Computed values

According to r²SCAN+SOC, a neutral H interstitial in ScZr4 [C2/m] (30-atom cell) has a density of states within about 0.4 eV of the Fermi energy of 1.336 states/eV per atom.

According to r²SCAN, a neutral vacant zinc site (Vac_Zn) (site 4 of 4) in SSeZn2 [Pmc2_1, #26] (32-atom cell, from the pure elements) has a ΔE_f of 4.07 eV.

According to LDA, a neutral vacant hafnium site (Vac_Hf) (next to 3 Se and 3 Te) in Hf4Se5Te3 [Pm, #6] (24-atom cell, from the pure elements) (remark: doubtful: it includes the strain energy of another functional's geometry) has a ΔE_f of 5.59 eV.

According to LDA, an antimony-on-platinum substitution (Sb_Pt) in O6PtSr3Zn [R-3c, #167] (1 in 4) (remark: doubtful) has a total spin magnetic moment of the cell of 0.000 μ_B and a highest spin magnetic moment among all atomic sites of 0.000 μ_B.